DFT results

Crystal & Method & Remark & n-type Schottky barrier [eV] & p-type Schottky barrier [eV] \\
\hline
Er3Si5 contact to 3C-SiC(110) & r²SCAN with HSE06 band edges & this method failed its lab check; 4f levels left out & 0.68 & 1.54 \\